Computed values

[B3LYP-D4/C-PCM] second transition state (TS2) of Ge–N bond cleavage by HCl in water, GeF3–NH2 cluster model of the oxidised germanium nitride surface, 3 further explicit waters, etchant at 1 mol/L, its parts already together, associative path; at this point: H transfer: Ge(central)–N(leaving) bond length = 1.870 Å, magnitude of the imaginary wavenumber = 567 cm-1
[B3LYP-D4/C-PCM] first intermediate in the aqueous cleavage of the Ge-N bond of GeF3-NHGe(OH)3 (a cluster model of the oxidised surface of a nitride of Ge) by F⁻, 3 further explicit waters, etchant at 1 mol/L, associative path; at this point: adduct: Ge(central)–N(leaving) bond length = 1.809 Å